Simulation summary

bare Cu(110), tricarbonyl(trimethylenemethane)ruthenium adsorbed on a full inhibitor layer of aniline (bound by aniline → C6H6N* + ½ H2; 3.7 per nm²), 1.08 nm² cell by transition-state theory on rev-vdW-DF2//r²SCAN+rVV10 (remark: not checked against measurements; with estimated vibrations) → log10 k_des (k_des in s⁻¹) for desorption of the intact molecule at 150 °C 12.7
clean TiN(100), dicarbonyl(cyclopentadienyl)(ethyl)ruthenium adsorbed on a full inhibitor layer of acetylacetone (enol) (bound by Hacac → C5H7O2* + ½ H2; 3.4 per nm²), less one molecule per cell,, slab cell with a surface area of 1.78 nm² by transition-state theory on optB88-vdW//r²SCAN+rVV10 (remark: not checked against measurements; its electronic state is in doubt; with estimated vibrations) → log10 k_des (k_des in s⁻¹) for desorption of the intact molecule at 150 °C 12.1
model SiOCH: methylated a-SiO₂, 2.8 Si-CH₃ nm⁻², 1.4 OH nm⁻², TiI4 adsorbed on a full inhibitor layer of (dimethylamino)trimethylsilane (bound by SiMe3(NMe2) + H* → SiC3H9* + C2H7N; 0.7 per nm²), slab cell with a surface area of 1.45 nm² by transition-state theory on ωB97M-V//r²SCAN+rVV10 (remark: not checked against measurements; one patch of a glass that a learned potential made; the slab may have a lower form; with estimated vibrations) → log10 k_des (k_des in s⁻¹) for desorption of the intact molecule at 250 °C 11.8, log10 k_des (k_des in s⁻¹) for desorption of the intact molecule at 400 °C 13.1
a-MoO₃ with 4.1 OH/nm² (Mo native oxide model), H2 adsorbed on a full inhibitor layer of aniline (bound by aniline + OH* → C6H6N* + H2O; 2.7 per nm²), slab cell with a surface area of 1.46 nm² by transition-state theory on HSE06-D3(BJ)//r²SCAN+rVV10 (remark: r2SCAN+rVV10 missed its lab check on layers' densities and losses; one patch of a glass that a learned potential made) → log10 k_des (k_des in s⁻¹) for desorption of the intact molecule at 150 °C 12.2, log10 k_des (k_des in s⁻¹) for desorption of the intact molecule at 250 °C 12.2, log10 k_des (k_des in s⁻¹) for desorption of the intact molecule at 350 °C 12.2, log10 k_des (k_des in s⁻¹) for desorption of the intact molecule at 450 °C 12.2
clean ruthenium (0001) surface, tetrakis(dimethylamido)hafnium adsorbed on a full inhibitor layer of CF3C2H4SH (bound by CF3C2H4SH → C3H4SF3* + ½ H2; 5.7 per nm²), slab cell with a surface area of 1.57 nm² by transition-state theory on optB88-vdW//r²SCAN+rVV10 (remark: not checked against measurements; with estimated vibrations) → log10 k_des (k_des in s⁻¹) for desorption of the intact molecule at 150 °C 11.8
bare W(110), (cyclopentadienyl)tris(dimethylamido)hafnium adsorbed on a full inhibitor layer of butanethiol (bound by BuSH → C4H9S* + ½ H2; 6.1 per nm²), 1.48 nm² cell by transition-state theory on optB88-vdW//r²SCAN+rVV10 (remark: not checked against measurements; with estimated vibrations) → log10 k_des (k_des in s⁻¹) for desorption of the intact molecule at 150 °C 11.8